Calculated properties

With LDA, we obtain for BiNbO4 in #65 (remark: doubtful: it includes the strain energy of another functional's geometry) a ΔEf of -2.30 eV per atom. Calculations on BaCaSn2O6 in #225 with SevenNet-0 (machine-learned potential) yield a ΔEf of -2.16 eV per atom. With SevenNet-0 (machine-learned potential), we obtain for LuCoMnSi2 in #119 a ΔEf of -0.73 eV per atom. Calculations on Ba2TiTaO6 in #123 with revTPSS (remark: doubtful: it includes the strain energy of another functional's geometry) yield a ΔEf of -3.09 eV per atom.